{"formula": "Ca6Ag5Bi", "sg": "Immm, no. 71", "xc": "r²SCAN", "DOS at the Fermi level (SOC included) [per eV per atom]": 0.48}
{"formula": "PtZnIn", "sg": "F-43m, no. 216", "xc": "r²SCAN", "imaginary part of the interband dielectric function at 3 eV": 5.5, "imaginary part of the interband dielectric function at 5 eV": 4.1}